missing O atom near the interface of amorphous ZrO2 with amorphous SiO2, with the Fermi level at the a-ZrO2 VBM and O2 molecules as reference state, 4.1 Å into a-SiO2 from interface 2, 2 silicon neighbors / HISS (remark: one site in one model; not converged with the cell's size; not checked against measurements) / formation energy (charge +2) 0.51 eV
MoH adsorbed on Mo/Si-terminated tetragonal MoSi2(110) / r2SCAN+rVV10//rev-vdW-DF2 (remark: the same calculation in rev-vdW-DF2 missed its lab check) / formation energy (against Mo(s) and H2(g)) 1.39 eV
NH2NH on Ir(111) at an initial Cp coverage of 1.9 nm⁻², periodic surface cell of 1.61 square nanometres / optB88-vdW//rev-vdW-DF2 (remark: the same calculation in rev-vdW-DF2 missed its lab check on clean surfaces; the layer has a lower arrangement that the search missed) / formation energy (against NH3(g) and H2(g)) 0.84 eV
extra H₂O molecule, whole or dissociated into two OH groups, in amorphous Ga-Zn oxide (Ga:Zn = 1:2), average over sites adjoining voids, EF set to the CBM, water-vapour reference / HSE06 (relaxed in HSE06) (remark: a learned potential made the glass; not checked against measurements, and a related check on crystals missed; without dispersion) / formation energy (charge 0, as two hydroxyls) -1.12 eV / formation energy (charge 0, as a whole molecule) -0.69 eV
SiH3SiH2SiH2 adsorbed on Si-terminated Mo3Si(110) precovered with 5.9 I per nm², 1.35 nm² cell / rev-vdW-DF2 (remark: this method missed its lab check on clean surfaces) / formation energy (against SiH4(g) and H2(g)) 0.22 eV
Al(C2H5)Cl on aluminum-terminated D0₂₃-structured ZrAl3(110) / RPBE//rev-vdW-DF2 (remark: the same calculation in rev-vdW-DF2 missed its lab check) / formation energy (against Al(s), CH4(g), HCl(g) and H2(g)) -0.13 eV
atomic B adsorbed on Mo(110) precovered with 24.0 B per nm², 1.75 nm² cell / optB88-vdW//rev-vdW-DF2 (remark: the same calculation in rev-vdW-DF2 missed its lab check on clean surfaces; the search may have missed a lower arrangement of the layer) / formation energy (against BH3(g) and H2(g)) -1.86 eV
rhodium aluminide in Pm-3m, #221, neutral point defect V_Al / RPBE on r2SCAN geometries (remark: not checked against measurements) / formation energy (against bulk Al) 1.89 eV
N on O's site near the interface of amorphous SiO2 on amorphous InGaZnO4, 1.3 Å into the amorphous InGaZnO4 from interface 1, at a site bonded to 1 Ga + 2 In, Fermi level at the VBM of amorphous InGaZnO4, against N2 molecules and O2 molecules / HSE (remark: one site in one model; includes a wider rearrangement of the stack; an unsure charge correction; not checked against measurements) / formation energy (charge +4) -3.16 eV
Ge vacancy near the interface in a HfO2/SiO2/Si0.5Ge0.5(001) stack, Si0.5Ge0.5 strained to Si, 1.7 Å into the Si0.5Ge0.5 from interface 1, the upper (001) face of Si0.5Ge0.5 against SiO2, at a site bonded to 4 Si, Fermi level at the VBM of Si0.5Ge0.5, against Ge / HISS (remark: one site in one model; the defect moves or rebonds away from this site; not converged with the cell's size; not checked against measurements) / formation energy (charge +1) 4.05 eV
CH3C(CH2)NCHCHNC(CH3)CH3 adsorbed on Al-terminated NiAl(100) / RPBE//rev-vdW-DF2 (remark: the same calculation in rev-vdW-DF2 missed its lab check) / formation energy (against CH4(g), NH3(g) and H2(g)) 8.41 eV
CCCO(ads) on Rh(100) / optB88-vdW//rev-vdW-DF2 (remark: the same calculation in rev-vdW-DF2 missed its lab check) / formation energy (against CH4(g), H2O(g) and H2(g)) 4.18 eV
near-interface Ga vacancy, Al2O3 on As-terminated (001) In0.5Ga0.5As, 2.4 Å into the In0.5Ga0.5As from interface 1, the upper As-terminated (001) face of In0.5Ga0.5As against Al2O3, at a site bonded to 4 As, Fermi level at the VBM of In0.5Ga0.5As, against α-Ga / HISS (remark: one site in one model; includes a wider rearrangement of the stack; not converged with the cell's size; a lower state of another sort isn't counted; a hybrid's energy for a metal is a doubtful reference; not checked against measurements) / formation energy (charge 0) 2.77 eV
SiCl3 adsorbed on Si-terminated NiSi2(111) precovered with 3.5 CH3 per nm², 1.15 nm² cell / r2SCAN+rVV10//rev-vdW-DF2 (remark: the same calculation in rev-vdW-DF2 missed its lab check on clean surfaces) / formation energy (against HCl(g), SiH4(g) and H2(g)) -3.29 eV / change in adsorption energy from the clean surface (positive if weaker) 0.21 eV
SiH2Cl adsorbed on Si-terminated IrSi(011) (axes b < a < c) precovered with 4.4 PF3 per nm², periodic surface cell of 1.57 square nanometres / rev-vdW-DF2 (remark: this method missed its lab check on clean surfaces) / formation energy (against SiH4(g), HCl(g) and H2(g)) -1.42 eV / change in adsorption energy from the clean surface (positive if weaker) 1.01 eV
H at an interstitial site near the interface between the WS2 monolayer and its amorphous HfO2 overlayer, 0.4 Å into the monolayer WS2 from interface 1, bonded to 1 O at charge +1, bonded to 1 Hf at charge -1, Fermi level at the VBM of monolayer WS2, against H2 molecules / HISS (remark: one site in one model; not checked against measurements) / formation energy (charge +1) -2.32 eV / formation energy (charge 0) 1.88 eV